Computed values

Task: estimate the mBJ result for In₄Y₃N₇ (C2/m, monoclinic).
Answer: electron band mass 0.23 m_0

Task: estimate the PBE+D3(BJ) result for W3MoS8 (P-6m2) (+2.4% biaxial strain in the (0001) plane).
Answer: electron band mass 0.61 m_0

Q: What does GGA-PBEsol give for Ca₂PBr (P6̄m2, hexagonal) (remark: doubtful)?
A: The electron band mass is 0.29 m_0.

Q: What does r²SCAN give for Zr₃SiO₈ (P4̄3m, cubic)?
A: The electron band mass is 3.12 m_0.

Task: estimate the r2SCAN+rVV10 result for Sr3HfTi2O9 (P4/mmm) (+1.2% uniaxial strain along [001]).
Answer: electron band mass 0.67 m_0

Task: estimate the GGA-PBEsol result for Al₂GaAs₃ (Imm2, orthorhombic) (+3% biaxial strain parallel to (001)).
Answer: electron band mass 0.07 m_0

Task: estimate the GGA-PBEsol result for Be₃CdSe₂Te₂ (Pm, monoclinic).
Answer: electron band mass 0.18 m_0

Q: What does revPBE give for HfP₂S₆ (Fdd2, orthorhombic)?
A: The electron band mass is 1.65 m_0.

Task: estimate the GLLB-SC result for ordered Si₀.₅Ge₀.₅ (P3m1, trigonal) (under 2 GPa).
Answer: electron band mass 0.29 m_0

Q: What does GGA-PBEsol give for AgRb₂Sb (Cmcm, orthorhombic) (-0.8% biaxial strain parallel to (100))?
A: The electron band mass is 0.42 m_0.

Task: estimate the GGA-PBE result for ordered Hf₀.₅Ti₀.₅O₂ (I4̄m2, tetragonal) (remark: doubtful).
Answer: electron band mass 0.79 m_0

Q: What does WC give for LiCsClBr (R3m, rhombohedral) (under 0.5 GPa)?
A: The electron band mass is 0.40 m_0.

Q: What does GGA-PBE give for ZrSi₃O₈ (R3m, rhombohedral) (in the unit cell of GeSi₃O₈)?
A: The electron band mass is 0.68 m_0.

Q: What does WC give for ordered Al₀.₅In₀.₅N (R3̄m, rhombohedral)?
A: The electron band mass is 0.16 m_0.

Q: What does GGA-PBEsol give for Ba3Sn2As4 (P21/c) (+3.6% uniaxial strain along [001], other dimensions held) (remark: doubtful: the k-points may have missed a band edge, or a crossing of bands)?
A: The electron band mass is 0.59 m_0.

Q: What does GGA-PBEsol give for Tl₃AsS₃ (R3m, rhombohedral) ([0001]–[112̄0] shear strain: +4.5%)?
A: The electron band mass is 0.31 m_0.